Calculated properties

formula & symmetry & method & formation energy [eV per atom] \\
\hline
tetragonal Hf$_2$Mo & I4/mmm, no. 139 & PET-OMat-S (machine-learned potential) & 0.0 \\
orthorhombic CdMg$_2$Pd$_3$Zn$_2$ & Immm, no. 71 & HSE06 hybrid DFT & -0.6 \\